Simulation summary

Crystal  Symmetry  System  Functional  Remark  Result
AlN(10-10), with one NH2 on each top Al and one H on each top N  -  gain peak (mostly the C-H stretch of CH3 bonded to N) in the infrared difference spectrum (after less before, reacting groups only, field normal to the surface, 20 cm-1 line width) of the step N-H* + Hf(NEtMe)4 → N-Hf(NEtMe)3* + HNEtMe, 0.9 nm² cell  r²SCAN+rVV10  noisy force constants; the product may have lower forms  vibrational frequency in the harmonic approximation 2968 cm^-1
beta-Si3N4  P63/m  Mg on Si's site next to Mg on Si's site, charge -2, C1 symmetry, local vibrational mode: the highest of 2 found about its light atoms, mostly of atoms other than the defect's Mg  RPBE at r²SCAN's lattice  the defect has a further local mode, which wasn't calculated; further local modes may be missing  vibrational frequency in the harmonic approximation 1242 cm^-1
α-cristobalite SiO2(101) surface with 4.9 single silanol groups per nm²  -  gain peak (mostly the rock of CH3 bonded to N) in the infrared difference spectrum (after less before, reacting groups only, field normal to the surface, 20 cm-1 line width) of the step O-H* + SiMe2(NMe2)2 → O-SiMe2(NMe2)* + HNMe2, 1.6 nm² surface cell  r²SCAN+rVV10  such values missed their lab check in r2SCAN+rVV10; the product may have lower forms  vibrational frequency in the harmonic approximation 1181 cm^-1
clean Si(111)-2×2 with adatoms  -  band of the Si-Si stretch of SiH3 bonded to Si (mixed with the motion of the slab's own bonds; 2 modes per cell) at the reacting site after the step Si2H6(g) → SiH3* + SiH3* (at an adatom and the nearest rest atom (bare Si and bare Si)), 1.5 nm² surface cell  rev-vdW-DF2  the product may have lower forms; less sure, as it couples to atoms that were held  intensity-weighted average harmonic wavenumber 462 cm^-1
hafnon (hafnium silicate)  -  N_O–H_i center, charge +2, C1 symmetry, local vibrational mode: the 4th highest of 4, in a phonon gap  r²SCAN  its lab check passed, but had no case like this  vibrational frequency in the harmonic approximation 739 cm^-1; harmonic LVM frequency ω after D-for-H substitution at the defect 724 cm^-1; harmonic vibrational frequency with the defect's ¹⁴N replaced by ¹⁵N 729 cm^-1; ω_harm (¹⁶O→¹⁸O, one O at 1.51 Å from defect N) 724 cm^-1
hexagonal gallium nitride  -  S_N–H_i center, charge 0, Cs symmetry, local vibrational mode: the 3rd highest of 3  RPBE at r²SCAN's lattice  -  vibrational frequency in the harmonic approximation 1179 cm^-1
hydroxylated (-111) face of monoclinic-phase HfO2 with singly coordinated OH at 2.3 nm⁻² and bridging OH at 2.3 nm⁻²  -  band of the bend of OH bonded to two Hf and Mo (the lower in wavenumber of 2 such; one mode per cell) at the reacting site after the step Mo(CO)6 → Mo(CO)5* + CO, 1.3 nm² surface cell  rev-vdW-DF2  such values missed their lab check in r2SCAN+rVV10; the product may have lower forms  vibrational frequency in the harmonic approximation 1113 cm^-1
chlorinated α-Al2O3(0001), with 5.1 terminal Cl and 5.1 bridging OH per nm²  -  band of the bend of OH bonded to three Al (the higher in wavenumber of 2 such; 7 modes per cell), 1.4 nm² surface cell  rev-vdW-DF2  such values missed their lab check in r2SCAN+rVV10  intensity-weighted average harmonic wavenumber 1063 cm^-1